DFT results

PBE predicts that N2 Si1 Zn1 [P3m1] (uniaxial strain ∥ [0001]: +2%, transverse dimensions constant) has a mean distance to the nearest neighbour of 1.803 Å, a shortest distance from Si to its first shell of neighbours of 1.672 Å and a longest distance from Si to its first shell of neighbours of 1.672 Å.

LDA gives Cs2 N2 Se1 Zn3 [P6/mmm] (constrained to the Cs2Zn3N2S lattice) a mean distance to the nearest neighbour of 2.382 Å and a mean distance from the Se site to its 6 nearest neighbours of 3.550 Å.

PBE predicts that a 2D sheet of S2 Se2 Sn1 Ti1 (isotropic in-plane strain of +4.5%) has a mean distance to the nearest neighbour of 2.587 Å, a height between the outermost atoms of 3.089 Å, a shortest distance from Ti to its first shell of neighbours of 2.483 Å and a longest distance from Ti to its first shell of neighbours of 2.682 Å.

PBE predicts that IrPtSi2 [P21/m] (-3.6% biaxial strain in the (001) plane, other dimensions held) has a mean distance to the nearest neighbour of 2.390 Å, a shortest distance from Si to its first shell of neighbours of 2.379 Å and a longest distance from Si to its first shell of neighbours of 2.629 Å.

r2SCAN gives A15 V3Ge [Pm-3n] (on the lattice of V3Si) a mean distance to the nearest neighbour of 2.410 Å and a mean distance from the Ge site to its 12 nearest neighbours of 2.617 Å.

PBE gives Al3 In1 O6 [Cm] (constrained to the GaAl3O6 lattice) a mean distance to the nearest neighbour of 1.823 Å and a mean distance from the In site to its 4 nearest neighbours of 1.964 Å.

LDA gives BiSb [R3m] (+4.5% uniaxial strain along [0001], other dimensions held) a mean distance to the nearest neighbour of 2.982 Å, a shortest distance from Bi to its first shell of neighbours of 2.982 Å and a longest distance from Bi to its first shell of neighbours of 3.456 Å.

PBEsol predicts that Ga1 In1 P2 [P3m1] (strained +1.5% in shear between [11-20] and [1-100]) has a mean distance to the nearest neighbour of 2.403 Å, a shortest distance from P to its first shell of neighbours of 2.356 Å and a longest distance from P to its first shell of neighbours of 2.544 Å.